1. Sb4Ta2O11 (P-1): r²SCAN calculated minimum direct energy gap 3.058 eV
2. Ga3In4BN8 (P3m1): HSE06 calculated minimum direct energy gap 1.239 eV
3. Ge3Cl4Br2 (P-3m1), at the lattice parameters of Sn3Cl4Br2: HSE06 calculated minimum direct energy gap 3.381 eV
4. Ba2GeF8 (C2/m): EV93 calculated minimum direct energy gap 5.770 eV
5. SrPbMo2O8 (I-4), at the lattice parameters of CaPbMo2O8: HSE06 calculated minimum direct energy gap 4.423 eV, m_h* (harmonic average over directions) 1.679 m₀
6. C4OS5 (Pc), P = 2 GPa: SOGGA11-X calculated minimum direct energy gap 3.958 eV
7. Pb3SnTe4 (C2/m), biaxially strained by -1% in the (001) plane: HSE06 calculated minimum direct energy gap 0.874 eV
8. zircon-type bismuth vanadate, biaxially strained by -1.2% in the (001) plane: PBE0 calculated minimum direct energy gap 4.323 eV